r²SCAN+rVV10 predicts that antipolar orthorhombic Pbca ZrO2 with cation fractions of 6.25% lanthanum and 6.25% vanadium (cell and ions relaxed to zero stress, single Zr28La2V2O64 SQS cell) (remark: not checked against measurements) has an energy above the monoclinic phase of 26.8 meV per formula unit.
DFT-LDA gives antipolar orthorhombic Pbca HfO2 with cation fractions of 9.38% gallium and 9.38% phosphorus (cell and ions relaxed to zero stress, single Hf26Ga3P3O64 SQS cell) (remark: not checked against measurements) an energy above the monoclinic phase of 153.6 meV per formula unit.